DFT results

formula  system  method  remark  energy of this stacking minus that of AcB CbA stacking [meV per unit cell]
bilayer of PtSSe (S-Pt-Se from the bottom) on PtSSe (Se-Pt-S from the bottom) in AcB AcB stacking  sites lettered from the bottom, anions in capitals  HSE06-D3(BJ) on r2SCAN+rVV10 geometries  not checked against measurements; sensitive to the layer spacing, which this method didn't relax  -104.19